Computed values

At the r²SCAN level, a Zn atom (bonded to 4 O; 2.63 Å from the defect) at an O vacancy holding two H (charge +2; as one H on metal and a hydroxyl; the missing O was bonded to 3 Ga and 1 Zn; nearest metals Ga at 1.8 Å, Ga at 2.0 Å, Ga at 2.4 Å, Zn at 2.7 Å and Ga at 3.5 Å) in amorphous oxide with a metal composition of In:Ga:Zn = 1:4:1 (remark: not checked against measurements; a learned potential made the glass; without the cell's charged background, about 0.2 eV higher per unit of positive charge; with the core hole its sign may differ) shows a ΔE_B(Zn 1s, initial state) with respect to the pristine-film Zn average of 0.20 eV and an initial-state Zn 1s core-level binding energy shift relative to the same atom in the defect-free structure of -0.05 eV.
According to r²SCAN, a Zn atom (bonded to 4 O; 3.10 Å from the defect) at interstitial H (charge -1; as a hydroxyl; nearest metals Zn at 2.5 Å, In at 2.8 Å, Zn at 2.9 Å, Zn at 3.1 Å and In at 3.1 Å) in amorphous In-Zn oxide (In:Zn = 1:2) (remark: not checked against measurements; a learned potential made the glass; it may ionize in a larger cell; metals trap two of the electrons, and in HSE06 such forms are almost never as stable as charge +1; without the cell's charged background, about 0.2 eV higher per unit of positive charge; with the core hole its sign may differ) has a ΔE_B(Zn 1s, initial state) with respect to the pristine-film Zn average of -0.03 eV and an initial-state Zn 1s core-level binding energy shift relative to the same atom in the defect-free structure of 0.41 eV.
According to r²SCAN, a Zn atom (bonded to 4 O; 2.59 Å from the defect) at interstitial H (charge +1; as a hydroxyl; nearest metals Zn at 2.4 Å, Zn at 2.4 Å, Zn at 2.4 Å, Zn at 2.6 Å and In at 2.7 Å) in amorphous oxide with a metal composition of In:Ga:Zn = 1:1:4 (remark: not checked against measurements; a learned potential made the glass; includes a lasting rearrangement of the glass; without the cell's charged background, about 0.2 eV higher per unit of positive charge; with the core hole its sign may differ) has a ΔE_B(Zn 1s, initial state) with respect to the pristine-film Zn average of 0.46 eV and an initial-state Zn 1s core-level binding energy shift relative to the same atom in the defect-free structure of 0.03 eV.
At the r²SCAN level, a Zn atom (bonded to 4 O; 2.46 Å from the defect) at an O vacancy holding two H (charge +2; as one H on metal and a hydroxyl; the missing O was bonded to 1 Ga and 3 Zn; nearest metals Ga at 1.7 Å, Zn at 2.1 Å, Zn at 2.1 Å, Zn at 2.3 Å and Zn at 3.4 Å) in amorphous Ga-Zn oxide (Ga:Zn = 1:5) (remark: not checked against measurements; a learned potential made the glass; without the cell's charged background, about 0.2 eV higher per unit of positive charge; with the core hole its sign may differ) shows a ΔE_B(Zn 1s, initial state) with respect to the pristine-film Zn average of 0.28 eV and an initial-state Zn 1s core-level binding energy shift relative to the same atom in the defect-free structure of -0.14 eV.